DFT results

## CoUI6 (cobalt uranium iodide) (P-1, no. 2)
r2SCAN+U+rVV10 results
total magnetic moment per atom: 0.00 μB/atom

## Ti-Mn-Rh compound TiMnRh2 (P4/mmm, no. 123)
r2SCAN meta-GGA results
total magnetic moment per atom: 1.22 μB/atom